At the N12 level, Ti5Sc3N8 [No. 166] shows a density of states within about 0.4 eV of the Fermi level of 0.382 states/eV per atom.
According to vdW-DF, Ni3RuCu3Mo [No. 39] has a density of states within about 0.4 eV of the Fermi level of 1.031 states/eV per atom.
At the r2SCAN-L level, WNb2TaS8 [No. 44] shows a density of states within about 0.4 eV of the Fermi level of 0.572 states/eV per atom.
According to HSE06 hybrid DFT, BiSc8SbTe6 [No. 42] (+2% [010] uniaxial strain) has a density of states within about 0.4 eV of the Fermi level of 0.469 states/eV per atom.
According to r2SCAN meta-GGA, Ni2Pd4Cu3In3 [P3m1] (at 9 GPa) (remark: doubtful: the average over energy may be far from the value at the Fermi level itself, and can even change the other way) has a density of states within about 0.4 eV of the Fermi level of 0.479 states/eV per atom.
At the DFT-LDA level, BiAu2In [No. 59] shows a density of states within about 0.4 eV of the Fermi level of 0.379 states/eV per atom.
According to HSE06 hybrid DFT, CuPt12Mn3 [No. 123] has a density of states within about 0.4 eV of the Fermi level of 0.543 states/eV per atom, a spin polarisation near the Fermi level of 0.65 % and a largest spin moment on one atom of 4.353 μB.
According to r2SCAN+rVV10, Al2B5N4Sb3 [No. 160] has a density of states within about 0.4 eV of the Fermi level of 0.206 states/eV per atom.